oxygen interstitial (O_i) in low-density amorphous InGaZnO₄, density 4.75 g/cc, at a site where it rests at charge 0 as a peroxide ion, with O bonded to In at 2.17 Å, In at 2.25 Å, and O bonded to Zn at 2.09 Å, In at 2.16 Å by HSE06 (relaxed in HSE06) (remark: a learned potential made the glass; not checked against measurements, and a related check on crystals missed; one site in one model; includes a lasting rearrangement of the glass) => charge-state transition level (2−/−) under the CBM 1.66 eV, charge-state transition level (2−/−) referenced to the VBM 1.16 eV
H interstitial in amorphous In-W-Zn-O (In:W:Zn = 3:1:2), 155-atom sample no. 3 by DD-PBE0 (remark: a learned potential made the glass; not checked against measurements) => thermodynamic transition level (+1/-1) below E_C (most favorable site per charge state, only hydride configurations at q = -1) -0.17 eV, defect level +1/-1 below E_C (positive = below the CBM), with each charge state at its minimum-energy site 0.21 eV
rhombohedral MoS₂, Si interstitial by DD-RSH-CAM (remark: a lower state may be missing; this method missed its lab check) => charge-state transition level (0/2+) under the CBM 0.31 eV
chlorine substituting for oxygen in amorphous indium gallium oxide with In:Ga = 1:1, at an O site originally bonded to Ga at 1.83 Å, In at 2.09 Å, In at 2.10 Å by HSE06 (relaxed in HSE06) (remark: a learned potential made the glass; not checked against measurements; one site in one model; one of its charges may have a lower form; the ion has left its site, so it's more like an interstitial near a neutral vacancy; includes a lasting rearrangement of the glass) => charge-state transition level (−/+) under the CBM -0.74 eV